amorphous oxide of Ga and Zn in the atomic ratio 2:1, O atom (bonded to 3 Ga at 1.84 to 1.89 Å) (the lower in coupling of 2 such), defect-free quenched configuration #3
functional: DFT (r2SCAN)
remark: such values missed their lab check; a learned potential made the glass
electric quadrupole coupling constant C_Q of the O-17 nucleus: 5.49 MHz
electric field gradient asymmetry parameter: 0.19

amorphous indium gallium zinc oxide with an atomic ratio of In:Ga:Zn = 2:1:3, O atom (bonded to 3 In and 1 Zn at 2.01 to 2.27 Å), defect-free quenched configuration #6
functional: HSE06 on r2SCAN geometries
remark: such values missed their lab check; a learned potential made the glass
electric quadrupole coupling constant C_Q of the O-17 nucleus: 2.81 MHz